Calculated properties

CsCuTeS3 (space group C2/m) by a learned potential, on slabs that it relaxed and DFT didn't → Wulff-averaged surface energy from slabs optimized by a machine learning interatomic potential without DFT relaxation 0.16 J m-2, percentage area of the dominant form in the equilibrium habit, from slabs optimised with a machine-learned interatomic potential and not DFT 38 %, flatness of the Wulff polyhedron based on surface slabs relaxed only with a machine-learned force field 1.11, elongation of the equilibrium crystal shape from slabs relaxed with a machine-learned potential rather than DFT 1.02, ECS sphericity from MLFF-relaxed slabs without DFT relaxation 0.89